DFT results

crystal  symmetry  case  functional  average DOS within approximately ±0.2 eV of the Fermi level [states/eV per atom]
Zr3MoAl2N2  P3m1  (11-20) surface, 4.8 Å film  DFT (PBEsol)  0.625
(101) Ru4NiAl5 surface  P4/mmm  11.7 Å thick film  hybrid DFT (HSE06)  0.293